Simulation summary

crystal; space group; system; functional; remark; result; experiment
Al2C; P6_3/mmc; (11-20)-oriented surface, d_slab = 9.3 Å; r2SCAN meta-GGA; -; ionization potential (IP) 4.18 eV; -
HgAlSCl; P3m1; (11-20)-oriented surface, d_slab = 3.6 Å; GW (G₀W₀@r²SCAN); -; calculated Eg 6.16 eV; -
Zn3Ga2Ge3N8; P-4; C substitutional on N (C(N)) (next to 1 Ga, 2 Ge and 1 Zn), substitution level 1/16; DFT (PBEsol); -; "calculated maximum gap around the Fermi energy 1.359 eV; calculated energy gap between occupied and unoccupied states 0.000 eV"; -
Al2S3; R-3c; -; HSE06 hybrid DFT; -; formation energy per atom -1.15 eV per atom; Al2S3 (P61): formation enthalpy -172.9 kcal/mol, or -1.5 eV/atom (298 K, combustion microbomb calorimetry)
YPSe4; -; Si substituting for P in a sheet, 1 in 6; r2SCAN meta-GGA; doubtful; workfunction 6.39 eV; -
Na2CdGeO4; I-4; neutral Ge antisite on the Na site (Ge(Na)) (site 1 of 2), supercell size: 40 atoms; HSE06 hybrid DFT; -; "calculated maximum gap around the Fermi energy 2.232 eV; calculated energy gap between occupied and unoccupied states 0.000 eV"; -
YSc2Cu; Cmcm; neutral Cu antisite on the Sc site (Cu(Sc)), supercell size: 32 atoms; HSE06 hybrid DFT; -; DOS within ~0.4 eV of EF 0.702 states/eV per atom; -
Mg3Zr4; P6_3/m; (0001)-oriented surface, d_slab = 5.0 Å; r2SCAN meta-GGA; -; DOS within ~0.2 eV of EF 1.130 states/eV per atom; -
TiNi3Al4; I4/mmm; (100)-oriented surface, d_slab = 9.7 Å; HSE06 hybrid DFT; doubtful: it includes the strain energy of another functional's geometry; E_surf 1.81 J/m^2; -
ordered BaMg0.5Zn1.5Au2; P-4m2; neutral Zn vacancy (V(Zn)) (4-fold site), supercell size: 30 atoms; r²SCAN+D3(BJ); -; DOS within ~0.4 eV of EF 0.463 states/eV per atom; -
PdPt2Sb2; R-3m; -; HSE06 hybrid DFT; doubtful: it includes the strain energy of another functional's geometry; formation energy per atom -0.55 eV per atom; -
Ti2Ir13Rh; Amm2; dopants far apart; optB88-vdW; -; DOS within ~0.4 eV of EF 0.783 states/eV per atom; -